DFT results

## hydroxylated wurtzite ZnO(0001), with 5.6 bridging OH per nm², reaction O-[C3H9Si]* + Hf(NMe2)4 → O-Hf(NMe2)3* + [C3H9Si]NMe2 (Hf(NMe2)4 = tetrakis(dimethylamido)hafnium) at a full inhibitor layer of (dimethylamino)trimethylsilane (bound by SiMe3(NMe2) + H* → SiC3H9* + C2H7N; 2.8 per nm²), less one molecule per cell,, 1.44 nm² cell
HSE06-D3(BJ)//r²SCAN+rVV10 results
remark: not checked against measurements; the polar slab has an unscreened field
reaction energy before product desorption, relative to the separated reactants: -0.52 eV
ΔE_rxn (separated reactants → separated products): -1.31 eV

## amorphous Si3N4 with 4.3 NH2 and 4.3 NH per 100 Å² of surface, reaction N-H* + Ru(EtCp)2 → N-Ru(EtCp)* + EtCpH (Ru(EtCp)2 = bis(ethylcyclopentadienyl)ruthenium) at a full inhibitor layer of phenol (bound by phenol → C6H5O* + H*; 1.7 per nm²), less one molecule per cell,, 1.16 nm² cell
r²SCAN+rVV10 results
remark: not checked against measurements; an unconfirmed saddle; its edge-sharing tetrahedra may be unusually reactive; one patch of a glass that a learned potential made; the slab has a lower form
TS energy relative to separated reactants: 1.27 eV
transition-state energy relative to the adsorbed state: 2.48 eV
ETS(inhibited) − ETS(uninhibited), each at its best site: -0.34 eV

## bare W-terminated WC(0001), MoO2Cl2 adsorbed on a full inhibitor layer of (dimethylamino)trimethylsilane (bound by SiMe3(NMe2) → SiC4H12N* + CH3*; 1.1 per nm²), 0.88 nm² cell
rev-vdW-DF2//r²SCAN+rVV10 results
remark: not checked against measurements
non-dissociative adsorption energy (negative if bound): -3.52 eV

## amorphous Al2O3 with 7.2 OH/nm², reaction O-[C5H10F3Si]* + MoO2Cl2 → O-MoO2Cl* + [C5H10F3Si]Cl at a full inhibitor layer of (dimethylamino)dimethyl(3,3,3-trifluoropropyl)silane (bound by SiMe2(C2H4CF3)(NMe2) + H* → SiC5H10F3* + C2H7N; 1.8 per nm²), less one molecule per cell,, 1.11 nm² cell, gas at 10 Pa
transition-state theory on rev-vdW-DF2//r²SCAN+rVV10 results
remark: not checked against measurements; one patch of a glass that a learned potential made; the slab has a lower form; with estimated vibrations
log10 of the net turnover frequency in s⁻¹ at 250 °C, neglecting competing reactions: -3.5
log10 of the net turnover frequency in s⁻¹ at 400 °C, neglecting competing reactions: -2.8
log10 of the net turnover frequency in s⁻¹ at 550 °C, neglecting competing reactions: -2.4

## hydroxylated monoclinic ZrO2(-111), with 4.5 bridging OH per nm², carrying the product of O-H* + MoOF4 → O-MoOF3* + HF, reaction MoOF3* + H2 → MoHOF2* + HF, 1.33 nm² cell, gas at 10 Pa
transition-state theory on optB88-vdW//r²SCAN+rVV10 results
remark: not checked against measurements; includes a rearrangement of the surface; the saddle may be that of another motion
log10 of the net turnover frequency in s⁻¹ at 150 °C, neglecting competing reactions: -13.0
log10 of the net turnover frequency in s⁻¹ at 250 °C, neglecting competing reactions: -9.9
log10 of the net turnover frequency in s⁻¹ at 350 °C, neglecting competing reactions: -7.8
log10 of the net turnover frequency in s⁻¹ at 450 °C, neglecting competing reactions: -6.3

## bare TiN(100), reaction [C6H6N]* + Ru(chd)(CO)3 → [C6H6N]Ru(chd)(CO)2* + CO (Ru(chd)(CO)3 = tricarbonyl(1,3-cyclohexadiene)ruthenium) at a full inhibitor layer of aniline (bound by aniline → C6H6N* + ½ H2; 4.5 per nm²), less one molecule per cell,, 1.78 nm² cell, gas at 10 Pa
transition-state theory on r²SCAN+rVV10 results
remark: not checked against measurements; a spectator ligand has slipped on or left its metal; an unconfirmed saddle; with estimated vibrations
log10 A (s⁻¹), reaction from the adsorbed state, 250 °C: 12.3
base-10 logarithm of the unimolecular rate constant from the adsorbed state in s⁻¹ at 250 °C: -9.2

## fully H-covered 4H-SiC(0001) with one adatom on each top Si site, (1-ethyl-1,4-cyclohexadiene)(ethylbenzene)ruthenium adsorbed, 0.98 nm² cell
rev-vdW-DF2//r²SCAN+rVV10 results
remark: not checked against measurements; crowded by its periodic images; on the hexagonally stacked one of this polytype's two terraces
non-dissociative adsorption energy (negative if bound): -0.71 eV

## Co (0001), bare, reaction Mo(NtBu)2(NMe2)2 → C12H29MoN4* + H* (by C-H scission; Mo(NtBu)2(NMe2)2 = bis(tert-butylimido)bis(dimethylamido)molybdenum), 1.47 nm² cell, gas at 10 Pa
transition-state theory on rev-vdW-DF2//r²SCAN+rVV10 results
remark: this method missed its lab check on sticking probabilities; with estimated vibrations
base-10 logarithm of the unimolecular rate constant from the adsorbed state in s⁻¹ at 250 °C: 7.7

## amorphous HfO2 with 6.7 OH/nm², reaction O-[C4H12NSi]* + MoO2Cl2 → O-MoO2Cl* + [C4H12NSi]Cl at a full inhibitor layer of bis(dimethylamino)dimethylsilane (bound by SiMe2(NMe2)2 + H* → SiC4H12N* + C2H7N; 1.7 per nm²), less one molecule per cell,, 1.19 nm² cell
r²SCAN+rVV10 results
remark: one patch of a glass that a learned potential made
transition-state Si–Cl distance (reacting atoms): 2.30 Å
transition-state Mo–O distance (reacting atoms): 1.92 Å
transition-state Si–O distance (reacting atoms): 2.08 Å
transition-state Mo–Cl distance (reacting atoms): 2.77 Å

## bare Pt(111), H2O adsorbed on a full inhibitor layer of acetic acid (bound by AcOH → C2H3O2* + ½ H2; 7.2 per nm²), 1.67 nm² cell
transition-state theory on rev-vdW-DF2//r²SCAN+rVV10 results
remark: r2SCAN+rVV10 missed its lab check on layers' densities and losses; includes a rearrangement of the surface
Arrhenius desorption activation energy of the intact molecule at 250 °C: 0.40 eV
log10 of the rate coefficient for molecular desorption in s⁻¹ at 150 °C: 11.2
log10 of the rate coefficient for molecular desorption in s⁻¹ at 250 °C: 12.2
log10 of the rate coefficient for molecular desorption in s⁻¹ at 350 °C: 12.8

## Ru (0001), bare, reaction [C3H3N2]* + HfCl4 → Cl* + [C3H3N2]HfCl3* at a full inhibitor layer of imidazole (bound by imidazole → C3H3N2* + ½ H2; 4.4 per nm²), 1.57 nm² cell
r²SCAN+rVV10 results
remark: not checked against measurements
reaction energy before product desorption, relative to the separated reactants: -1.48 eV

## hydroxylated rutile-type SnO2(110) with 4.7 μ1-OH and 4.7 μ2-OH per nm², reaction Ru(dmbd)(CO)3 → Ru(dmbd)(CO)2* + CO (Ru(dmbd)(CO)3 = tricarbonyl(2,3-dimethylbutadiene)ruthenium), 1.29 nm² cell, gas at 10 Pa
transition-state theory on optB88-vdW//r²SCAN+rVV10 results
remark: r2SCAN+rVV10 missed its lab check on sticking probabilities; sensitive to the slab's thickness
log10 of the net turnover frequency in s⁻¹ at 150 °C, neglecting competing reactions: -6.7
log10 of the net turnover frequency in s⁻¹ at 250 °C, neglecting competing reactions: -5.5
log10 of the net turnover frequency in s⁻¹ at 350 °C, neglecting competing reactions: -4.7
log10 of the net turnover frequency in s⁻¹ at 450 °C, neglecting competing reactions: -4.1

## Si0.5Ge0.5(100) terminated with OH on the Si atom and H on the Ge atom of every dimer, on alternate sides of the row, reaction Ge-H* + MoOCl4 → Ge-(MoOCl4·H)*, 1.22 nm² cell
r²SCAN+rVV10 results
remark: this method missed its lab check on barriers; one random arrangement of the alloy
TS energy relative to separated reactants: -0.48 eV

## Mo (110), bare, reaction MoF6 → MoF4* + F* + F* at a full inhibitor layer of acetic acid (bound by AcOH → C2H3O* + O* + ½ H2; 3.9 per nm²), 1.54 nm² cell, gas at 10 Pa
transition-state theory on rev-vdW-DF2//r²SCAN+rVV10 results
remark: not checked against measurements; the adsorbed precursor is ionized, so this holds only at about one per cell; the product can fall back, so it assumes a further step that takes 1 s; with estimated vibrations
log10 of the net turnover frequency in s⁻¹ at 250 °C, neglecting competing reactions: 0.7
log10 of the net turnover frequency in s⁻¹ at 400 °C, neglecting competing reactions: -2.3
log10 of the net turnover frequency in s⁻¹ at 550 °C, neglecting competing reactions: -4.1

## Cu (111), bare, reaction Ru(PhEt)(Et-chd) → Ru(PhEt)* + Et-chd* (Ru(PhEt)(Et-chd) = (1-ethyl-1,4-cyclohexadiene)(ethylbenzene)ruthenium) at a full inhibitor layer of butanethiol (bound by BuSH → C4H9S* + ½ H2; 6.1 per nm²), 1.48 nm² cell
optB88-vdW//r²SCAN+rVV10 results
remark: not checked against measurements; a structure isn't fully relaxed; a surface atom is drawn up, over an unknown barrier; from a constrained structure, not a true saddle; its electronic state is in doubt
TS energy relative to separated reactants: 3.60 eV
transition-state energy relative to the adsorbed state: 4.45 eV
ETS(inhibited) − ETS(uninhibited), each at its best site: 3.78 eV

## amorphous WO3 with 4.1 OH/nm² (model of the native oxide on W), reaction Ru(chd)(CO)3 → C9H7O3Ru* + H* (by C-H scission; Ru(chd)(CO)3 = tricarbonyl(1,3-cyclohexadiene)ruthenium), 1.46 nm² cell, gas at 10 Pa
transition-state theory on rev-vdW-DF2//r²SCAN+rVV10 results
remark: this method missed its lab check on sticking probabilities; a higher saddle may lie on the way; an unconfirmed saddle; an upper limit; one patch of a glass that a learned potential made; with estimated vibrations
base-10 logarithm of the unimolecular rate constant from the adsorbed state in s⁻¹ at 250 °C: -7.2

## W (110), bare, reaction C4H11Si* → C4H9* + H2Si* at a full inhibitor layer of butylsilane (bound by SiH3(nBu) → SiC4H11* + ½ H2; 4.7 per nm²), 1.48 nm² cell
RPBE//r²SCAN+rVV10 results
remark: r2SCAN+rVV10 missed its lab check on layers' densities and losses; a higher saddle may lie on the way
activation energy: 2.53 eV

## bare c-TaN(100) (distorted), reaction Hf(OiPr)4 → Hf(OiPr)3* + OiPr* (Hf(OiPr)4 = tetraisopropoxohafnium), 1.54 nm² cell
RPBE//r²SCAN+rVV10 results
remark: r2SCAN+rVV10 missed its lab check on barriers; a structure isn't fully relaxed; its electronic state is in doubt; the ideal slab's distortion is peculiar to this cell
transition-state energy relative to the adsorbed state: 1.35 eV
TS energy relative to separated reactants: 0.78 eV

## amorphous SiO2 with 4.1 OH/nm², H2O adsorbed on a full inhibitor layer of butanoic acid (bound by nPrCOOH + OH* → C4H7O2* + H2O; 3.4 per nm²), 1.45 nm² cell
transition-state theory on optB88-vdW//r²SCAN+rVV10 results
remark: r2SCAN+rVV10 missed its lab check on layers' densities and losses; one patch of a glass that a learned potential made; the slab has a lower form
Arrhenius desorption activation energy of the intact molecule at 250 °C: 0.39 eV
log10 of the rate coefficient for molecular desorption in s⁻¹ at 150 °C: 11.3
log10 of the rate coefficient for molecular desorption in s⁻¹ at 250 °C: 12.3
log10 of the rate coefficient for molecular desorption in s⁻¹ at 350 °C: 12.9

## Ir (111), bare, reaction HfCl4 → HfCl3* + Cl* at a full inhibitor layer of (dimethylamino)trimethylsilane (bound by SiMe3(NMe2) → SiC5H14N* + ½ H2; 1.9 per nm²), less one molecule per cell,, 1.59 nm² cell, gas at 10 Pa
transition-state theory on rev-vdW-DF2//r²SCAN+rVV10 results
remark: not checked against measurements; with estimated vibrations
Arrhenius activation energy Ea with the adsorbed state as initial state, T = 250 °C: 0.45 eV
base-10 logarithm of the unimolecular rate constant from the adsorbed state in s⁻¹ at 250 °C: 8.8
log10 of the rate constant of the reverse reaction in s⁻¹ at 250 °C: 11.0
log10 of the site-normalized forward reaction rate in s⁻¹ at 250 °C, treating the reaction as irreversible: 4.1

## amorphous MoO3 with 4.1 OH per nm² (a model of molybdenum's native oxide), reaction O-H* + Hf(NMe2)4 → O-Hf(NMe2)3* + HNMe2 (Hf(NMe2)4 = tetrakis(dimethylamido)hafnium) at a full inhibitor layer of bis(dimethylamino)dimethylsilane (bound by SiMe2(NMe2)2 + H* → SiC4H12N* + C2H7N; 2.0 per nm²), 1.46 nm² cell, gas at 10 Pa
transition-state theory on optB88-vdW//r²SCAN+rVV10 results
remark: not checked against measurements; from a constrained structure, not a true saddle; one patch of a glass that a learned potential made; the true top may be higher; with estimated vibrations
log10 of the reaction probability at 250 °C: 0.0

## amorphous InGaZnO4 with 6.9 OH per nm², reaction Ru(dmbd)(CO)3 → Ru(dmbd)(CO)2* + CO (Ru(dmbd)(CO)3 = tricarbonyl(2,3-dimethylbutadiene)ruthenium), 1.16 nm² cell
rev-vdW-DF2//r²SCAN+rVV10 results
remark: r2SCAN+rVV10 missed its lab check on barriers; one patch of a glass that a learned potential made; the slab has a lower form
transition-state energy relative to the adsorbed state: 1.44 eV
TS energy relative to separated reactants: 0.71 eV

## bare Rh(111), MoO2Cl2 adsorbed on a full inhibitor layer of aniline (bound by aniline → C6H6N* + ½ H2; 3.0 per nm²), 0.99 nm² cell
r²SCAN+rVV10 results
remark: r2SCAN+rVV10's magnetism here may be an artefact
minimum interatomic distance between O of the adsorbed molecule and H of the inhibitor layer: 2.25 Å
minimum interatomic distance between Cl of the adsorbed molecule and H of the inhibitor layer: 2.35 Å
minimum interatomic distance between Mo of the adsorbed molecule and N of the inhibitor layer: 2.33 Å
Δz of the precursor's Mo from the undisturbed layer's top heavy atom, positive above it: -0.9 Å
net charge of the adsorbed molecule by Bader charge analysis: -0.29 e

## wurtzite CoO(0001) with 5.7 bridging OH per nm² (a model of cobalt's native oxide), carrying the product of Ru(EtCp)2 → C14H17Ru* + H* (by C-H scission, and then H2O leaves to the gas, taking the surface's OH with it), H2 adsorbed, 1.40 nm² cell, gas at 10 Pa
transition-state theory on HSE06-D3(BJ)//r²SCAN+rVV10 results
remark: not checked against measurements; the precursor's own reaction is doubtful
common logarithm of the fraction of sites occupied by the intact molecule at equilibrium at 250 °C, disregarding reactions: -7.2

## bare Co(0001) versus amorphous Si3N4 with surface densities of 4.3 nm⁻² NH2 and 4.3 nm⁻² NH, initial uptake of tris(acetylacetonato)ruthenium with no inhibitor, precursor at 10 Pa
transition-state theory on optB88-vdW//r²SCAN+rVV10 (no better than guessing on published processes) results
remark: r2SCAN+rVV10 missed its lab check on sticking probabilities; first steps on ideal surfaces, not a film's selectivity; one patch of a glass that a learned potential made; the slab has a lower form; this approach missed its lab check on selectivity; uptake on Co(0001) may be too high
log10[uptake rate on Co(0001) / uptake rate on Si3N4] at 150 °C: 10.5
log10[uptake rate on Co(0001) / uptake rate on Si3N4] at 250 °C: 10.0
log10[uptake rate on Co(0001) / uptake rate on Si3N4] at 350 °C: 9.5

## TiN(111) having a complete layer of O at the next N positions with H on one O in three, as against amorphous SiO2 with 4.1 OH/nm², initial uptake of Mo(C6H6)2 with no inhibitor, precursor at 10 Pa
transition-state theory on optB88-vdW//r²SCAN+rVV10 (no better than guessing on published processes) results
remark: r2SCAN+rVV10 missed its lab check on sticking probabilities; first steps on ideal surfaces, not a film's selectivity; one patch of a glass that a learned potential made; the limits are for a further step that takes 1 s or no time; the slab has a lower form; this approach missed its lab check on selectivity; uptake on SiO2 may be too low; uptake on oxidised TiN may be too low
log₁₀ of uptake rate on oxidized TiN over SiO2 (lower limit, 150 °C): -10.9
log₁₀ of uptake rate on oxidized TiN over SiO2 (lower limit, 250 °C): -8.9
log₁₀ of uptake rate on oxidized TiN over SiO2 (lower limit, 350 °C): -7.4
upper limit of log10 of the uptake rate on oxidised TiN over that on SiO2 at 150 °C: -7.5
upper limit of log10 of the uptake rate on oxidised TiN over that on SiO2 at 250 °C: -3.2
upper limit of log10 of the uptake rate on oxidised TiN over that on SiO2 at 350 °C: -0.3

## AlN(0001), with NH2 on three in four of the top Al atoms and NH3 on the rest, carrying the product of N-H* + Ru(cymene)(chd) → N-Ru(cymene)(chd·H)*, reaction Ru(cymene)(chd·H)* + H2 → Ru(chd·H)(H2)* + cymene (with the co-reactant's H-H bond parted), 1.00 nm² cell
rev-vdW-DF2//r²SCAN+rVV10 results
remark: not checked against measurements; a lower path may exist; crowded by its periodic images; the ligand could probably leave far faster unaided; the polar slab has an unscreened field; the precursor's own reaction is doubtful; the reference surface relaxed to a lower form
TS energy relative to separated reactants: 0.10 eV

## a-Si2N2O (NH2: 1.7 nm⁻², OH: 3.4 nm⁻², NH: 3.4 nm⁻²), reaction O-H* + Ru(PhEt)(Et-chd) → O-Ru(Et-chd)(PhEt·H)* (Ru(PhEt)(Et-chd) = (1-ethyl-1,4-cyclohexadiene)(ethylbenzene)ruthenium), 1.18 nm² cell, gas at 10 Pa
transition-state theory on r²SCAN+rVV10 results
remark: this method missed its lab check on sticking probabilities; a higher saddle may lie on the way; a lower path may exist; an unconfirmed saddle; crowded by its periodic images; from a constrained structure, not a true saddle; its edge-sharing tetrahedra may be unusually reactive; one patch of a glass that a learned potential made; the slab has a lower form; with estimated vibrations
log10 A (s⁻¹), reaction from the adsorbed state, 250 °C: 11.3
base-10 logarithm of the unimolecular rate constant from the adsorbed state in s⁻¹ at 250 °C: -2.4